Simulation summary

formula  symmetry  case  functional  remark  shortest Li–F bond length, q = +1 [angstrom]
CaF2  Fm-3m  interstitial Li  DFT-r2SCAN  this charge state isn't settled  2.19